Simulation summary

α-cristobalite SiO2(101) slab bearing 4.9 single silanols (≡Si-OH) per square nanometer of surface, band of the O-H stretch of weakly hydrogen-bonded OH bonded to Si (the higher in wavenumber of 2 such; 2 modes per cell) at the reacting site before the step Ru(chd)(CO)3 → Ru(chd)(CO)2* + CO (chd = 1,3-cyclohexadiene), cell covering 1.6 square nanometres
functional: DFT (PBEsol)
remark: not checked against measurements
IIR per cell (E ⊥ surface): 3.6 km/mol